Computed values

HSE06+D3 run on α-CF4 finished: electron effective mass = 0.67 m_0